According to r²SCAN+U, IrNiO4 (No. 65) has a G of 87 GPa and an elastic modulus (E) of 227 GPa.